DFT results

Calculations on TmTb2Ni3Ga8 [Immm] with PBE yield a cell length a of 4.169 angstrom, a unit-cell edge length b of 9.662 angstrom and a length of lattice vector c of 11.98 angstrom.